Calculated properties

Compound; Space group; System; Method; Remark; Result
InAlP₂; Cm, no. 8; -; GFN1-xTB (tight binding); -; mean atomic volume 23.7 Å^3/atom
Ta₇Ir₆; R3̄m, no. 166; -; r²SCAN; -; "lattice parameter along the a axis 5.254 Å; unit-cell edge length c 26.76 Å"
KCrSeTe; R3m, no. 160; (112̄0) face, d_slab = 7.9 Å; GGA-PBEsol; -; max. atomic spin moment m_s 3.071 Bohr magnetons
D019 Mn₃Ga; P6₃/mmc, no. 194; Na substitutional on Mn, 1 of 18 replaced; GGA-PBEsol; "not the ground state; doubtful"; substitution energy E_sub 2.17 eV
CsLaTe₂; R3m, no. 160; (112̄0) face, d_slab = 7.0 Å; SG4; -; conduction band minimum below the vacuum level 2.51 eV
TbTi₂Ga₄; I4/mmm, no. 139; -; r²SCAN; doubtful; E_f -0.59 eV per atom
YNbN₂; P6₃/mmc, no. 194; Ta substitutional on Nb, 1 of 8 replaced; PET-OMAD-S (machine-learned potential); -; substitution energy E_sub -0.08 eV
Sc4AgAuHgAl; C2/m; -; GGA-PBEsol; -; mean atomic volume 19.6 Å^3/atom
Sr₂Cu₄AlGe₃; C222, no. 21; Pd substitutional on Cu (site 3 of 3), 1 of 12 replaced; SOGGA; -; density of states within about 0.4 eV of the Fermi energy 0.423 states/eV per atom
TaNb₂WSe₈; Pmm2, no. 25; neutral Se on the Ta site, 48-atom supercell, elemental reference states; rev-vdW-DF2; -; formation energy 3.42 eV
InAu2Sb; Pmmn; (100) surface, 8.8 Å film; r²SCAN+rVV10; -; density of states within about 0.2 eV of the Fermi energy 0.309 states/eV per atom
In₅AsSb₄; Cm, no. 8; neutral In monovacancy (site 2 of 5), 30-site supercell; HSE; -; calculated energy gap between occupied and unoccupied states 0.000 eV